Task: estimate the r²SCAN ΔSCF on r²SCAN+rVV10 geometries result for a surface Co atom (bonded to H and 9 Co; level with the adsorbate-free surface's top heavy atom; one of 2 alike) beside the adsorbed product of the step BH3 → BH2* + H* on adsorbate-free Co(0001) (coverage 1.19 per nm²) (remark: its lab check passed, but had no case like this; the product may have lower forms; about the mean of a spin-split line).
Answer: XPS chemical shift of Co 2p3/2 from the substrate component -0.04 eV, Co 2p3/2 initial-state shift vs. the substrate line -0.07 eV and core-hole screening contribution to the Co 2p3/2 BE shift relative to the substrate signal 0.03 eV